Si(111), with one H on each top Si atom, then modified (added HCl: 2.6 per nm²), recoil ejection of Si from the surface, kick along the outward normal to the Si atom and not to its ligands, which has 1 Si-Si and 3 Si-Cl bonds to the surface or its ligands and lies 0.82 Å below the highest atom, 1.15 nm² cell at 0 K / r2SCAN molecular dynamics (remark: not checked against measurements) / estimated outward kinetic energy of the ejected SiCl3 after a recoil of 13.55 eV 0.89 eV / estimated outward kinetic energy of the ejected Si atom after a recoil of 14.3 eV 0.01 eV / estimated outward kinetic energy of the ejected Si atom after a recoil of 17.51 eV 4.10 eV